Computed values

According to GGA-PBEsol, MnHgSe2 [R-3m] has an average DOS within approximately ±0.2 eV of the Fermi level of 0.357 states/eV per atom, a Fermi velocity averaged over the Fermi surface of 3.424 10⁵ m/s, a spin polarisation near the Fermi level of -37.88 % and a largest local spin magnetic moment μ_spin of 2.671 μ_B.

According to r2SCAN meta-GGA, the (100) surface plane of RbCaCl₃ [I4/mcm] (d_slab = 11.0 Å) has an ionisation energy of 7.32 eV.

At the r2SCAN meta-GGA level, Pb substituting for Al in NiCuZnAl [P4mm] (1 in 8) shows a lattice constant a of 2.940 Å, a lattice constant c of 5.799 Å, an average distance from the dopant site to its 14 nearest neighbors of 2.787 Å and a relative variation of the volume per atom of 3.120 %.

At the GGA-PBEsol level, the (112̄0) surface plane of Mg₄IrRhGe₂ [P6̄m2] (d_slab = 8.5 Å) shows a calculated electronic band gap of 0.00 eV.

At the HSE06 hybrid DFT level, Bi substituting for Ba (10-fold site) in Ba3SiO5 [I4/mcm] (1 in 12) (remark: doubtful: differences from other cells or methods may come from unequal k-meshes, smearings or other settings) shows a largest local spin magnetic moment μ_spin of 0.146 μ_B.

At the r2SCAN meta-GGA level, a V_N⁰ center (next to 2 Ga and 4 Sc) in Sc₃GaN₄ [C2/m] (32 atoms per supercell, pure elements as reference) shows an E_form of 3.33 eV.

According to GGA-PBEsol, a V_O⁰ center (site 3 of 3) in KTaO₃ [Cmmm] (30-atom simulation cell) (remark: doubtful: the moment doesn't fit the electron count, so bands are partly filled on this k-mesh) has a total magnetization of the cell of 1.042 μ_B and a largest local spin magnetic moment μ_spin of 0.063 μ_B.

According to SevenNet-l3i5 (machine-learned potential), PdPtNi₄B₂ [Pm] has an atomic volume of 10.5 Å³ per atom.

According to r2SCAN meta-GGA, a Mg_Na center in KNa₂Cu₃P₂ [R3̄m] (site fraction 1/8) has a ΔE_sub of 0.91 eV.

At the AM05 level, a Sb_Te center (site 5 of 7) in Mg₂Hg₃Zn₂Te₇ [Cm] (Sb doping level: 14.3%) shows a calculated energy of the lowest unoccupied state relative to the highest occupied state of 0.000 eV.

At the r2SCAN meta-GGA level, Ag₂GeS₂Te [Cmc2₁] shows an atomic volume of 25.2 Å³ per atom.

At the HSE06 hybrid DFT level, a Lu_Y center in YCo₂Ga₂ [I4/mmm] (site fraction 1/5) shows an average DOS within approximately ±0.4 eV of the Fermi level of 0.349 states/eV per atom.